First-principles data

According to BLYP, neutral Hf on the Ca site (site 1 of 2) in ZrHfCa2Sb4 (space group #10) (32-atom simulation cell, with respect to the elemental phases) (remark: doubtful: it includes the strain energy of another functional's geometry) has a formation energy of 1.63 eV.
At the rev-vdW-DF2 level, an ultrathin sheet of GeSeTe (space group #156) (3-layer stack) (remark: doubtful) shows a work function of 5.28 eV.
According to PBEsol+D3(BJ), the (110) antifluorite Li2O surface (14.6 Å thick film) has an ionization energy of 4.97 eV.
At the DFT-PBEsol level, Sr4Ba3 (space group #139) shows a lowest optical phonon at the zone centre (negative if imaginary) of 36.43 cm⁻¹.
At the DFT-r2SCAN level, Ga4InTe7 (space group #31) (remark: doubtful: a missing or small moment may come from starting with too little spin, or none) shows a calculated gap between filled and empty levels of 0.000 eV.
According to DFT-HSE06, the (311) Sn2Ir surface (space group #225) (5.7 Å thick film) has a work function of 4.61 eV.
According to DFT-r2SCAN, Zn3Ag2Au6 (space group #12) has a volume of 16.5 Å³ per atom.
According to DFT-r2SCAN, a substitutional As impurity at the Ge site (site 1 of 2) in Ni2Ge (space group #189) (sublattice concentration 1/9) has a lattice constant a of 6.435 Å, a lattice constant c of 2.946 Å, a mean distance from the doped site to its 9 nearest neighbours of 2.369 Å and a change in volume per atom of 0.171 %.
At the HISS+SOC level, the (001) CuBaBSe3 surface (space group #12) (7.1 Å thick film) shows a calculated smallest direct gap of 2.359 eV.
According to r2SCAN+SOC, the (11-20) V3ZrC4 surface (space group #166) (6.0 Å thick film) (remark: doubtful: it includes the strain energy of another functional's geometry) has a surface energy of 2.88 J/m².
At the HSE12s level, the (010) Co3PdSiGe3 surface (space group #8) (3.6 Å thick film) shows a work function of 4.87 eV.
According to DFT-HSE06, Cu substituting for Li in ferroelectric LiNbO3 (space group R3c) (1 in 8) has a calculated widest gap near the Fermi level of 2.817 eV and a calculated gap between filled and empty levels of 2.817 eV. In experiments on undoped LiNbO3 (ferroelectric, R3c), the optical gap is 3.78 eV (direct, optical absorption).